Calculated properties

bond scission in RuH₂(PF₃)₄* to give RuH₂(PF₃)₃* and PF₃* on Ru(0001) with a pre-existing CO adlayer of density 5.7 nm⁻², supercell area of 1.59 nm²
functional: harmonic transition-state theory on rev-vdW-DF2
remark: this method missed its lab check on clean surfaces' barriers; further bonds break past the saddle
base-10 logarithm of the per-site reverse rate constant in s⁻¹ at 300 °C and unit coverages: -5.0
log10 of the reactive sticking coefficient at 300 °C, neglecting site blocking by the layer: 0.0